{"compound": "NaU2Hf4P7", "space_group": "P-6m2", "method": "the free ion's multiplets", "theoretical free-ion effective moment per f ion at 300 K [μ_B]": 3.7}